First-principles data

| crystal | case | method | remark | electron affinity of the P+ face measured from the bulk E_C [eV] | bulk-referenced electron affinity (negative polarization face) [eV] |
|---|---|---|---|---|---|
| freestanding Hf0.5Zr0.5O2 membrane with (111) faces and 3 cation layers, derived from the polar oIII polymorph (Pca2_1) | polar axis: c, ordering: alternate Hf and Zr planes, adsorbate loading per face: 4 H2O per 45 Å² | r2SCAN+rVV10 | not checked against measurements; some molecules are loosely bound and turn easily; sensitive to the arrangement of H; the k-mesh can miss a band edge | 0.97 | 3.35 |